Computed values

Ag1 K2 S4 Sb1 (space group Pnn2), interstitial H (H_i); HSE06; E(+1/-1) - E_VBM 1.02 eV; E_CBM - E(+1/-1) 1.18 eV
K2TeI6 (potassium hexaiodotellurate(IV)) (space group P21/c), Ba incorporated on the K sublattice (BaK); r2SCAN+rVV10 with HSE06 band edges (remark: further charges may be stable); E(+1/0) - E_VBM 1.40 eV; E_CBM - E(+1/0) 0.77 eV
HgCd3S4 (space group P-43m), S vacancy; DD-RSH-CAM; E(+2/0) - E_VBM 1.45 eV; E_CBM - E(+2/0) 0.66 eV
m-hafnium(IV) oxide, Ba incorporated on the Hf sublattice adjacent to Al incorporated on the Hf sublattice (BaHf–AlHf); PBE0 (remark: the host may rearrange around Al_Hf–Ba_Hf(-1)); E(-1/-3) - E_VBM 2.69 eV